With rVV10, we obtain for GeF4 in C2/c (+3% biaxial strain in the (010) plane) (remark: doubtful) a hole effective mass mh* harmonically averaged over directions of 9.332 m0.

Calculations on CaPtO3 in Cmcm with GLLB-SC yield a hole effective mass mh* harmonically averaged over directions of 2.245 m0.

Calculations on gamma-trisilicon tetranitride in Fd-3m, No. 227 (+1.6% axial strain in the [110] direction) with r²SCAN yield a hole effective mass mh* harmonically averaged over directions of 0.738 m0, an energy relative to the unstrained structure of 4.176 meV atom⁻¹ and a uniaxial stress (tension positive) of 10.22 GPa.

With EV93, we obtain for Zn2HgSe3 in P1, No. 1 (cell parameters taken from Zn2HgS3) a hole effective mass mh* harmonically averaged over directions of 0.599 m0.

With PBEsol, we obtain for double perovskite Ba2YSbO6 (remark: doubtful) a hole effective mass mh* harmonically averaged over directions of 1.299 m0.

With PBEsol, we obtain for Rb4ZnCdPbSn in Cm (remark: doubtful: the gap is so narrow that the bands may be inverted) a hole effective mass mh* harmonically averaged over directions of 0.857 m0.

With rVV10, we obtain for C28H22O2S4 in P21/c (at 2 GPa) (remark: doubtful: two programs disagree under rVV10) a hole effective mass mh* harmonically averaged over directions of 1.212 m0.

Calculations on YCuS2 in C2/m, No. 12 (cell parameters taken from YCuSe2) with LDA yield a hole effective mass mh* harmonically averaged over directions of 0.685 m0.

Calculations on KRbCd2Co2Cl12 in C2, No. 5 with r²SCAN (remark: doubtful) yield a hole effective mass mh* harmonically averaged over directions of 5.132 m0.

Calculations on C12H8AgN5O3 in C2 (at 4 GPa) with LDA yield a hole effective mass mh* harmonically averaged over directions of 3.247 m0.

Calculations on Be2Zn3S3Te2 in R3m, No. 160 (+1.8% shear deformation between [0001] and [1-100]) with PBEsol yield a hole effective mass mh* harmonically averaged over directions of 0.285 m0, an energy relative to the unstrained structure of 0.565 meV atom⁻¹ and a shearing stress of 0.492 GPa.

With r²SCAN+D3(BJ), we obtain for C20H12As4S4 in C2/c a hole effective mass mh* harmonically averaged over directions of 3.205 m0, a VRH shear modulus G of 4.36 GPa, an isotropic Young's modulus in the Voigt–Reuss–Hill (VRH) scheme of 11.32 GPa and a νH of 0.298.

With vdW-DF2, we obtain for C (carbon) in C2/m, No. 12 (+0.5% axial strain in the [100] direction) a hole effective mass mh* harmonically averaged over directions of 0.567 m0, an energy relative to the unstrained structure of 0.458 meV atom⁻¹ and a uniaxial stress (tension positive) of 4.956 GPa. In the lab, unstrained C (diamond, Fd-3m) shows a hole mass of 0.75 m_e (298 K).

Calculations on Hf2PtNiSi2 in R3m with r²SCAN yield a hole effective mass mh* harmonically averaged over directions of 0.626 m0, a VRH shear modulus G of 82.61 GPa, an isotropic Young's modulus in the Voigt–Reuss–Hill (VRH) scheme of 213.3 GPa, a single-crystal elastic constant C11 of 280.3 GPa and a single-crystal elastic constant C12 of 119.1 GPa.

With r²SCAN+D3(BJ), we obtain for AtIBr2 in Cmc21 a hole effective mass mh* harmonically averaged over directions of 1.629 m0.

With mBEEF, we obtain for PbSrPBr in R3m, No. 160 (+1.5% axial strain in the [1-100] direction) a hole effective mass mh* harmonically averaged over directions of 0.963 m0.

With r²SCAN+D3(BJ), we obtain for C10H4F2O2Te in Pnma a hole effective mass mh* harmonically averaged over directions of 3.928 m0.

With HSE06, we obtain for GdYO4 in Cm, No. 8 (cell parameters taken from LuYO4) a hole effective mass mh* harmonically averaged over directions of 1.773 m0 and a max. atomic spin moment ms of 6.840 Bohr magnetons.

Calculations on MgAg2C2O6 in P-3, No. 147 with mBEEF (remark: doubtful) yield a hole effective mass mh* harmonically averaged over directions of 2.285 m0.

Calculations on GaBr2 (gallium(II) bromide) in C2/m, No. 12 (pressurized to 1.5 GPa) with SOGGA11 yield a hole effective mass mh* harmonically averaged over directions of 0.979 m0 and a median energy of optical transitions of 7.041 eV.

With vdW-DF-cx, we obtain for In3GaAl2As6 in Cm, No. 8 a hole effective mass mh* harmonically averaged over directions of 0.070 m0 and a median energy of optical transitions of 3.326 eV.

Calculations on K3SeO4F in P-43m, No. 215 with HSE06 (remark: doubtful: two programs disagree under PBEsol) yield a hole effective mass mh* harmonically averaged over directions of 5.298 m0.

Calculations on Ca4Ti3O10 in I4/mmm, No. 139 with N12 yield a hole effective mass mh* harmonically averaged over directions of 1.346 m0.

With GLLB-SC, we obtain for Mg3Cd3S4Se2 in P3m1, No. 156 ((0001) biaxial strain, ε = +3%) a hole effective mass mh* harmonically averaged over directions of 0.600 m0.